DFT results

crystal, system, theory, remark, infrared intensity per cell for polarization perpendicular to the surface [km/mol]
α-cristobalite SiO2(101) with 4.9 single silanols per nm², "band of the antisymmetric C-H stretch of CH3 bonded to N (the lower in wavenumber of 2 such; 3 modes per cell) at the reacting site after the step O-SiMe3* + Sn(NMe2)4 → O-Sn(NMe2)3* + SiMe3(NMe2) (earlier: SiMe3(NMe2) binds at O-H and loses NMe2 as HNMe2), 1.6 nm² cell", PBEsol, not checked against measurements; the product may have lower forms, 8.0
"β-Si₃N₄(0001) (NH₂: 6.0 nm⁻², NH: 6.0 nm⁻²)", "band of the rock of CH2 bonded to two C (mixed with the bend of CH bonded to two C and Ru; the lower in wavenumber of 2 such; one mode per cell) at the reacting site after the step Ru(chd)(CO)3 → Ru(chd)(CO)2* + CO (chd = 1,3-cyclohexadiene), 1.5 nm² supercell", PBEsol, not checked against measurements; the product may have lower forms, 4.5
bare Ru(0001), "band of the symmetric Ru-O stretch of O bonded to three Ru (one mode per cell) at the reacting site after the step OMe* → O* + CH3* (earlier: OMe is adsorbed alone), 1.0 nm² cell", r2SCAN+rVV10, not checked against measurements; the product may have lower forms, 3.3
"half a monolayer of O in threefold-hollow sites on Mo(110), 2×1", "band of the symmetric Mo-O stretch of OH bonded to three Mo (one mode per cell) at the reacting site after the step H2O → OH* + H* (H2O dissociates at a bond to H), 1.1 nm² supercell", PBEsol, not checked against measurements; the product may have lower forms, 2.1
amorphous InGaZnO4 with 6.9 OH per nm², "band of the O-H stretch of hydrogen-bonded OH bonded to Ga and In (one mode per cell) at the reacting site after the step O-MoO2Cl* + H2O → O-MoO2(OH)* + HCl (earlier: MoO2Cl2 binds at O-H and loses Cl as HCl), 1.2 nm² cell", PBEsol, "not checked against measurements; one small patch, and a learned potential made the glass; the product may have lower forms", 42
Si(100)-(2×1):H with one H bonded to each Si of every dimer, "band of the skeletal bend at CH bonded to two C (the lower in wavenumber of 2 such; one mode per cell) at the reacting site after the step Si-H* + CoCp2 → Si-C5H5* + CoH(C5H5), 1.2 nm² supercell", r2SCAN+rVV10, not checked against measurements; the product may have lower forms, 0.1
hydroxylated (0001) surface of α-Al₂O₃ at a bridging OH coverage of 15.3 nm⁻², "band of the bend of OH bonded to two Al (the 3rd highest in wavenumber of 3 such; one mode per cell) at the reacting site before the step O-H* + HfBr4 → O-HfBr3* + HBr, 1.4 nm² supercell", r2SCAN+rVV10, "not checked against measurements; less sure, as it couples to atoms that were held", 2.2
"SH/H-terminated Ge(100)-(2×1) (one of each per dimer, all SH on the same side of the dimer row)", "band of the skeletal bend at Hf bonded to three N and S (mixed with the skeletal bend at N bonded to two C and Hf; torsion of CH3 bonded to N; one mode per cell) at the reacting site after the step S-H* + Hf(NMe2)4 → S-Hf(NMe2)3* + HNMe2, 1.3 nm² supercell", rev-vdW-DF2, not checked against measurements; the product may have lower forms, 16